First-principles data

compound & space group & method & result \\
\hline
Rb2LiFeAs2 & Ibam & r²SCAN+rVV10 & energy above hull 0.0 meV/atom; cohesive energy 2.95 eV/atom; density 4.16 g/cm³ \\
orthorhombic SrCu$_{6}$Al$_{6}$ & No. 71 & r2SCAN & states at the Fermi level per eV per atom of its element (Sr 4d) 0.57; states at the Fermi level per eV per atom of its element (Cu 3d) 0.097; states at the Fermi level per eV per atom of its element (Al 3p) 0.28 \\
SrZn5 & Pnma & r2SCAN & interband ε2 (0.5 eV) 77; interband ε2 (0.75 eV) 42; interband ε2 (1 eV) 33; interband ε2 (1.25 eV) 28; interband ε2 (1.5 eV) 25; interband ε2 (2 eV) 28 \\
rhombohedral PdVS$_{2}$ & No. 166 & r2SCAN & mean Bader charge (Pd) 0.16 e; mean Bader charge (V) 1.48 e; mean Bader charge (S) -0.82 e \\
monoclinic Ga$_{2}$Ge$_{2}$O$_{7}$ & No. 14 & r2SCAN & distance to the next valence band 0.00 eV \\
monoclinic Rb$_{8}$Rh$_{3}$O$_{8}$ & No. 12 & r²SCAN+rVV10 & formation energy -1.19 eV/atom \\
monoclinic ordered TlI$_{0.4}$Cl$_{0.6}$ & No. 12 & r²SCAN+rVV10 & mean electron effective mass 0.34 m_e \\
tetragonal Sr$_{2}$Ir$_{3}$PtGe$_{4}$ & No. 115 & r2SCAN & mean Bader basin volume (Sr) 16.9 Å³; mean Bader basin volume (Ir) 23.6 Å³; mean Bader basin volume (Pt) 22.1 Å³; mean Bader basin volume (Ge) 15.6 Å³ \\
monoclinic Pd$_{4}$Pt$_{2}$In & No. 12 & r2SCAN & resistivity times mean free path along worst axis 15.4 ×10⁻¹⁶ Ω m² \\
Ba2Ir3SbO12 & C2 & HSE06 & sizes of the largest moments within atomic spheres (Ir) 0.83 μB; sizes of the largest moments within atomic spheres (O) 0.15 μB \\
monoclinic Rb$_{3}$K$_{2}$PuO$_{6}$ & No. 12 & r²SCAN+U & net magnetic moment 0.08 μB/atom \\
orthorhombic Hg$_{2}$MoO$_{3}$(SeO$_{3}$) & No. 57 & r2SCAN & calculated least direct gap with spin-orbit coupling 2.45 eV \\
tetragonal ordered Mg$_{0.5}$Zn$_{0.5}$Pt & No. 139 & r2SCAN & elastic constant (C11) 241 GPa; elastic constant (C12) 129 GPa; elastic constant (C13) 140 GPa; elastic constant (C33) 194 GPa; elastic constant (C44) 87.9 GPa; elastic constant (C66) 107 GPa \\
CaPt3Ge & P4mm & r2SCAN & resistivity times mean free path along worst axis 23.3 ×10⁻¹⁶ Ω m² \\
monoclinic CaMgCrO$_{4}$F & No. 15 & r²SCAN+U & mean Bader charge (Ca) 1.66 e; mean Bader charge (Mg) 1.78 e; mean Bader charge (Cr) 2.11 e; mean Bader charge (O) -1.16 e; mean Bader charge (F) -0.89 e \\
monoclinic CsTiBr$_{3}$ & No. 12 & HSE06 & calculated band gap 2.37 eV \\